Within DD-r2SCAN, scandium replacing aluminum in alpha-aluminum oxide (space group No. 167) (spin magnetic moments of 0 and 1 μB in charge states 0 and -1, respectively) (remark: such values missed their lab check) is found to have a structural relaxation energy of the q = 0 state from the atomic positions of the q = -1 state of 1.24 eV, an electron–phonon coupling strength (Huang–Rhys factor) in charge state 0, from the geometry of charge state -1 of 15, an effective phonon energy ħΩ in charge state 0, along the 0/-1 configuration coordinate of 77 meV, a structural relaxation energy of the q = -1 state from the atomic positions of the q = 0 state of 1.22 eV, an electron–phonon coupling strength (Huang–Rhys factor) in charge state -1, from the geometry of charge state 0 of 15 and an effective phonon energy ħΩ in charge state -1, along the 0/-1 configuration coordinate of 75 meV.
An arsenic vacancy paired with sulfur replacing arsenic in zinc-blende gallium(III) arsenide (space group No. 216) (spin magnetic moments of 1 and 0 μB in charge states +1 and 0, respectively) was studied in r²SCAN (remark: one charge is never the lowest (negative U); from an extrapolated curve; such values missed their lab check), where its structural relaxation energy of the q = +1 state from the atomic positions of the q = 0 state equals 0.39 eV.
C on Si's site next to F on C's site in 4H-SiC (space group P63mc) (on the hexagonal site of Si and the quasi-cubic site of C, net spin 0 μB at charge +1 and 1 μB at charge 0) was studied in HISS (remark: may be a broken-symmetry spin state; such values missed their lab check), where its structural relaxation energy of the q = +1 state from the atomic positions of the q = 0 state equals 0.89 eV and its structural relaxation energy of the q = 0 state from the atomic positions of the q = +1 state equals 0.84 eV.
Within DD-r2SCAN, titanium replacing silicon paired with magnesium replacing silicon in β-silicon nitride (space group No. 176) (spin magnetic moments of 1 and 0 μB in charge states +1 and 0, respectively) (remark: from an extrapolated curve; such values missed their lab check) is found to have a structural relaxation energy of the q = +1 state from the atomic positions of the q = 0 state of 0.78 eV and an electron–phonon coupling strength (Huang–Rhys factor) in charge state +1, from the geometry of charge state 0 of 11.
Within DD-r2SCAN, a hydrogen interstitial defect paired with niobium replacing hafnium in baddeleyite-type hafnia (total spin moment of 0 μB in the +2 charge state and 1 μB in the +1 charge state, with a metastable structure in the +1 charge state) (remark: the pair isn't bound at some charges; such values missed their lab check) is found to have a structural relaxation energy of the q = +2 state from the atomic positions of the q = +1 state of 0.95 eV, an electron–phonon coupling strength (Huang–Rhys factor) in charge state +2, from the geometry of charge state +1 of 15, an effective phonon energy ħΩ in charge state +2, along the +2/+1 configuration coordinate of 57 meV, a structural relaxation energy of the q = +1 state from the atomic positions of the q = +2 state of 0.97 eV, an electron–phonon coupling strength (Huang–Rhys factor) in charge state +1, from the geometry of charge state +2 of 16 and an effective phonon energy ħΩ in charge state +1, along the +2/+1 configuration coordinate of 56 meV.
Within r²SCAN, tellurium replacing oxygen in bixbyite indium(III) oxide (space group No. 206) (total spin moment of 1 μB in the +3 charge state and 0 μB in the +2 charge state, with a metastable structure in the +2 charge state) (remark: it has rearranged away from the named sites; one charge is never the lowest (negative U); such values missed their lab check) is found to have a structural relaxation energy of the q = +3 state from the atomic positions of the q = +2 state of 0.95 eV, an electron–phonon coupling strength (Huang–Rhys factor) in charge state +3, from the geometry of charge state +2 of 39, an effective phonon energy ħΩ in charge state +3, along the +3/+2 configuration coordinate of 20 meV and an effective phonon energy ħΩ in charge state +2, along the +3/+2 configuration coordinate of 17 meV.
Within HISS, a lithium interstitial defect paired with magnesium replacing silicon in quartz (silicon dioxide) (space group No. 154) (spin magnetic moments of 1 and 0 μB in charge states 0 and -1, respectively) (remark: such values missed their lab check) is found to have a structural relaxation energy of the q = 0 state from the atomic positions of the q = -1 state of 1.44 eV, an electron–phonon coupling strength (Huang–Rhys factor) in charge state 0, from the geometry of charge state -1 of 28, an effective phonon energy ħΩ in charge state 0, along the 0/-1 configuration coordinate of 44 meV, a structural relaxation energy of the q = -1 state from the atomic positions of the q = 0 state of 1.61 eV, an electron–phonon coupling strength (Huang–Rhys factor) in charge state -1, from the geometry of charge state 0 of 28 and an effective phonon energy ħΩ in charge state -1, along the 0/-1 configuration coordinate of 51 meV.
Chromium replacing silicon in sinoite (disilicon dinitride oxide) (spin magnetic moments of 2 and 3 μB in charge states 0 and -1, respectively) was studied in r²SCAN (remark: such values missed their lab check), where its structural relaxation energy of the q = 0 state from the atomic positions of the q = -1 state equals 1.06 eV, its electron–phonon coupling strength (Huang–Rhys factor) in charge state 0, from the geometry of charge state -1 equals 21, its effective phonon energy ħΩ in charge state 0, along the 0/-1 configuration coordinate equals 42 meV, its structural relaxation energy of the q = -1 state from the atomic positions of the q = 0 state equals 1.07 eV, its electron–phonon coupling strength (Huang–Rhys factor) in charge state -1, from the geometry of charge state 0 equals 21 and its effective phonon energy ħΩ in charge state -1, along the 0/-1 configuration coordinate equals 43 meV.
Within r²SCAN, Pt on Zr's site in monoclinic ZrO2 (space group P21/c) (net spin 0 μB at charge 0 and 1 μB at charge -1) (remark: one charge is never the lowest (negative U); such values missed their lab check) is found to have a structural relaxation energy of the q = 0 state from the atomic positions of the q = -1 state of 1.33 eV, an electron–phonon coupling strength (Huang–Rhys factor) in charge state 0, from the geometry of charge state -1 of 24, an effective phonon energy ħΩ in charge state 0, along the 0/-1 configuration coordinate of 50 meV, a structural relaxation energy of the q = -1 state from the atomic positions of the q = 0 state of 1.17 eV, an electron–phonon coupling strength (Huang–Rhys factor) in charge state -1, from the geometry of charge state 0 of 25 and an effective phonon energy ħΩ in charge state -1, along the 0/-1 configuration coordinate of 41 meV.
Within r²SCAN, a zinc vacancy paired with nitrogen replacing oxygen in zincite (zinc(II) oxide) (spin magnetic moments of 2 and 1 μB in charge states -1 and -2, respectively) (remark: one charge is never the lowest (negative U); such values missed their lab check) is found to have a structural relaxation energy of the q = -1 state from the atomic positions of the q = -2 state of 0.32 eV, an electron–phonon coupling strength (Huang–Rhys factor) in charge state -1, from the geometry of charge state -2 of 8.2, an effective phonon energy ħΩ in charge state -1, along the -1/-2 configuration coordinate of 21 meV, a structural relaxation energy of the q = -2 state from the atomic positions of the q = -1 state of 0.39 eV, an electron–phonon coupling strength (Huang–Rhys factor) in charge state -2, from the geometry of charge state -1 of 9.7 and an effective phonon energy ħΩ in charge state -2, along the -1/-2 configuration coordinate of 27 meV.
A native oxygen interstitial in hexagonal lanthana (space group No. 164) (total spin moment of 0 μB in the 0 charge state and 1 μB in the -1 charge state, with a metastable structure in the 0 charge state) was studied in r²SCAN (remark: one charge is never the lowest (negative U); from an extrapolated curve; such values missed their lab check), where its structural relaxation energy of the q = 0 state from the atomic positions of the q = -1 state equals 1.97 eV and its structural relaxation energy of the q = -1 state from the atomic positions of the q = 0 state equals 3.85 eV.
As on Si's site next to interstitial Si in diamond cubic Si (space group Fd-3m) (net spin 1 μB at charge 0 and 0 μB at charge -1) was studied in DD-r2SCAN (remark: it has rearranged away from the named sites; such values missed their lab check), where its structural relaxation energy of the q = 0 state from the atomic positions of the q = -1 state equals 0.12 eV and its structural relaxation energy of the q = -1 state from the atomic positions of the q = 0 state equals 0.12 eV.
Within HSE06, Al on Zn's site next to interstitial O in InGaZnO4 (space group P2/m) (with its cations ordered, net spin 0 μB at charge +1 and 1 μB at charge 0, in a metastable form at charge +1) (remark: a lower electronic state was found; one charge is never the lowest (negative U); from an extrapolated curve; such values missed their lab check) is found to have a structural relaxation energy of the q = 0 state from the atomic positions of the q = +1 state of 3.88 eV.
As on Ga's site in beta-Ga2O3 (space group C2/m) (on the Ga site with 6 O neighbours at a mean 2.00 Å, net spin 1 μB at charge +1 and 0 μB at charge 0, in a metastable form at charge +1) was studied in DD-r2SCAN (remark: one charge is never the lowest (negative U); such values missed their lab check), where its structural relaxation energy of the q = +1 state from the atomic positions of the q = 0 state equals 1.38 eV, its electron–phonon coupling strength (Huang–Rhys factor) in charge state +1, from the geometry of charge state 0 equals 34, its effective phonon energy ħΩ in charge state +1, along the +1/0 configuration coordinate equals 36 meV, its structural relaxation energy of the q = 0 state from the atomic positions of the q = +1 state equals 1.42 eV, its electron–phonon coupling strength (Huang–Rhys factor) in charge state 0, from the geometry of charge state +1 equals 39 and its effective phonon energy ħΩ in charge state 0, along the +1/0 configuration coordinate equals 32 meV.
Lanthanum replacing zirconium in HZO (HfZrO₄) (space group No. 7) (spin magnetic moments of 1 and 0 μB in charge states 0 and -1, respectively) was studied in r²SCAN (remark: the same atoms are lower as another defect; from an extrapolated curve; such values missed their lab check), where its structural relaxation energy of the q = 0 state from the atomic positions of the q = -1 state equals 0.71 eV and its electron–phonon coupling strength (Huang–Rhys factor) in charge state 0, from the geometry of charge state -1 equals 20.
Within DD-r2SCAN, platinum replacing aluminum in w-aluminum nitride (spin magnetic moments of 1 and 2 μB in charge states +2 and +1, respectively) (remark: such values missed their lab check) is found to have a structural relaxation energy of the q = +2 state from the atomic positions of the q = +1 state of 0.64 eV, an electron–phonon coupling strength (Huang–Rhys factor) in charge state +2, from the geometry of charge state +1 of 12, an effective phonon energy ħΩ in charge state +2, along the +2/+1 configuration coordinate of 44 meV, a structural relaxation energy of the q = +1 state from the atomic positions of the q = +2 state of 0.70 eV, an electron–phonon coupling strength (Huang–Rhys factor) in charge state +1, from the geometry of charge state +2 of 13 and an effective phonon energy ħΩ in charge state +1, along the +2/+1 configuration coordinate of 46 meV.
Copper replacing titanium in anatase (titania) (spin magnetic moments of 4 and 3 μB in charge states +1 and 0, respectively) was studied in DD-r2SCAN (remark: the same atoms are lower as another defect; from an extrapolated curve; such values missed their lab check), where its structural relaxation energy of the q = +1 state from the atomic positions of the q = 0 state equals 1.12 eV and its electron–phonon coupling strength (Huang–Rhys factor) in charge state +1, from the geometry of charge state 0 equals 27.
Antimony replacing yttrium in C-type yttria (Y sublattice position coordinated by 6 O atoms, mean separation 2.28 Å, total spin magnetization 1 μB (charge state -1), 0 μB (charge state -2)) was studied in HISS (remark: one charge is never the lowest (negative U); such values missed their lab check), where its structural relaxation energy of the q = -1 state from the atomic positions of the q = -2 state equals 1.12 eV, its electron–phonon coupling strength (Huang–Rhys factor) in charge state -1, from the geometry of charge state -2 equals 37, its effective phonon energy ħΩ in charge state -1, along the -1/-2 configuration coordinate equals 25 meV, its structural relaxation energy of the q = -2 state from the atomic positions of the q = -1 state equals 1.24 eV, its electron–phonon coupling strength (Huang–Rhys factor) in charge state -2, from the geometry of charge state -1 equals 38 and its effective phonon energy ħΩ in charge state -2, along the -1/-2 configuration coordinate equals 28 meV.
Cobalt replacing boron in zinc-blende boron nitride (spin magnetic moments of 1 and 2 μB in charge states +1 and 0, respectively) was studied in DD-r2SCAN (remark: such values missed their lab check), where its structural relaxation energy of the q = +1 state from the atomic positions of the q = 0 state equals 0.49 eV, its electron–phonon coupling strength (Huang–Rhys factor) in charge state +1, from the geometry of charge state 0 equals 5.6, its effective phonon energy ħΩ in charge state +1, along the +1/0 configuration coordinate equals 72 meV, its structural relaxation energy of the q = 0 state from the atomic positions of the q = +1 state equals 0.56 eV, its electron–phonon coupling strength (Huang–Rhys factor) in charge state 0, from the geometry of charge state +1 equals 6.1 and its effective phonon energy ħΩ in charge state 0, along the +1/0 configuration coordinate equals 78 meV.
Iron replacing gallium paired with boron replacing gallium in wurtzite gallium(III) nitride (spin magnetic moments of 4 and 5 μB in charge states +1 and 0, respectively) was studied in HSE06 (remark: may be a broken-symmetry spin state; from an extrapolated curve; such values missed their lab check), where its structural relaxation energy of the q = +1 state from the atomic positions of the q = 0 state equals 0.83 eV and its electron–phonon coupling strength (Huang–Rhys factor) in charge state +1, from the geometry of charge state 0 equals 22.
A native oxygen interstitial in rock-salt magnesia (spin magnetic moments of 1 and 0 μB in charge states +1 and 0, respectively) was studied in r²SCAN (remark: from an extrapolated curve; such values missed their lab check), where its structural relaxation energy of the q = +1 state from the atomic positions of the q = 0 state equals 0.75 eV and its electron–phonon coupling strength (Huang–Rhys factor) in charge state +1, from the geometry of charge state 0 equals 12.